ScInS₂ in No. 166, Zn_{In} center, substituted fraction x = 1/7 | LDA | computed width of the largest electronic gap close to E_F: 0.238 eV | computed energy gap between occupied and unoccupied states: 0.000 eV
MnNiCu₂ in No. 139, (100) facet, film 3.5 angstroms in thickness | HSE12s | computed bandgap energy: 0.00 eV
SrAuAs in No. 194, Cuᵢ× center, 24-atom supercell, elemental reference states | r²SCAN | E_f: 2.25 eV
Ti₅NbCo₄ in No. 123, (110) facet, film 4.2 angstroms in thickness | r²SCAN (remark: doubtful) | surface energy σ: 2.14 J/m^2
Zr₃AlCN in No. 164, Hf_{Zr} center (next to 3 C), substituted fraction x = 1/18 | PBEsol | ΔE_sub: -0.07 eV
LaAu₂ in No. 74, (110) facet, film 7.8 angstroms in thickness | r²SCAN | density of states within about 0.2 eV of the Fermi energy: 0.737 states/eV per atom
K₂Pb₂AsSb in No. 156 | MACE-MPA-0 (machine-learned potential) | bulk modulus B: 19 GPa
PtAg3 in R-3m, (11-20) surface, 7.0 Å film | HSE06 (remark: doubtful: it includes the strain energy of another functional's geometry) | surface energy σ: 1.14 J/m^2
Cu₆InSn in No. 187, (112̄0) facet, film 5.4 angstroms in thickness | HISS | computed bandgap energy: 0.00 eV
MoRu₂Co in No. 187, (112̄0) facet, film 4.0 angstroms in thickness | HSE06 (remark: doubtful: it includes the strain energy of another functional's geometry) | surface energy σ: 2.33 J/m^2
InAlAsSb in P3m1, (11-20) surface, 6.5 Å film | PBEsol | electron affinity (EA): 4.49 eV
CaTi2O4-type magnesium aluminum oxide, Re_{Mg} center, substituted fraction x = 1/6 | SCAN+rVV10 | computed width of the largest electronic gap close to E_F: 3.209 eV | computed energy gap between occupied and unoccupied states: 1.392 eV
Ti₂₃SbAl₈C₁₆ in No. 156 | r2SCAN-L | density of states within about 0.4 eV of the Fermi energy: 0.339 states/eV per atom
copper metasilicate in No. 51, Se_{O} center (2-fold site), substituted fraction x = 1/18 | PBEsol+DMFT (remark: not the ground state) | max. long-lived d moment (PM state): 0.866 μ_B | largest instantaneous d-shell magnetic moment: 0.942 μ_B
Mo2V2S3Se5 in Pm, Bi substituting for V (site 2 of 2), 1 in 4 | LDA (remark: doubtful: it includes the strain energy of another functional's geometry) | ΔE_sub: 5.15 eV
Sc₄InAl, (11-20) film, t ≈ 7 Å, outermost Al atoms replaced with Ge | r²SCAN | WF: 3.70 eV
Lu₂Cu₂In in No. 127, (101) facet, film 9.8 angstroms in thickness | PBEsol (remark: doubtful) | density of states within about 0.2 eV of the Fermi energy: 0.692 states/eV per atom
Y5InSe4 in I4/m, neutral Y vacancy (next to 1 In and 5 Se), 30-atom cell, from the pure elements | LDA (remark: doubtful: it includes the strain energy of another functional's geometry) | E_f: 2.37 eV
Cr₂Si₂O₇ in No. 12 | r2SCAN+rVV10 (remark: not the ground state) | max. atomic spin moment m_s: 2.595 μ_B
TeSe₂, Bi_{Te} center in a sheet, substituted fraction x = 1/12 | PBEsol (remark: doubtful) | computed width of the largest electronic gap close to E_F: 0.766 eV
Zn₂TeS in No. 115 | PBEsol | V/N: 23.4 Å³ per atom
Cu3Au-type CrPt₃, (311) facet, film 5.8 angstroms in thickness | HISS | density of states within about 0.2 eV of the Fermi energy: 0.385 states/eV per atom | spin polarization near the Fermi level: 4.18 %
tetragonal triuranium silicide, (101) facet, film 7.3 angstroms in thickness | r²SCAN | surface energy σ: 1.82 J/m^2
InSb₂O₄Br in No. 123, I_{Br} center, substituted fraction x = 1/4 | HSE06 | computed width of the largest electronic gap close to E_F: 1.751 eV | computed energy gap between occupied and unoccupied states: 1.751 eV